First-principles data

Rh self-diffusion along the Σ9 (221)[1-10] symmetric tilt grain boundary in fcc Rh
functional: RPBE
remark: the same calculation in r2SCAN missed its lab check
activation energy including any defect formation (along [1-10]): 1.99 eV
activation energy including any defect formation (along [11-4]): 1.99 eV
activation energy in the easiest direction minus the bulk's: -1.45 eV

Cu self-diffusion in bulk Cu
functional: rev-vdW-DF2
remark: the same calculation in r2SCAN missed its lab check
activation energy including any defect formation: 1.84 eV

H diffusion in bulk bcc Mo
functional: DFT (PBEsol)
remark: the same calculation in r2SCAN missed its lab check
activation energy including any defect formation: 0.16 eV